When Hf3Sc3Au8 (space group Amm2) is calculated with OFR2 (remark: doubtful: it includes the strain energy of another functional's geometry), the ΔH_mix relative to Sc₃Au₄ (I4/mmm) and Hf₃Au₄ (I4/mmm) is 17.79 meV per atom.